First-principles data

Crystal  Case  Theory  Remark  Quadrupole coupling C_Q of ⁷¹Ga [MHz]
amorphous InGaZnO_x (In/Ga/Zn molar ratio 2/3/1)  Ga atom (bonded to 4 O at 1.82 to 1.87 Å) (the higher in coupling of 2 such), quenched structure 5, no defects  HSE06 on r2SCAN geometries  such values missed their lab check; a learned potential made the glass  7.5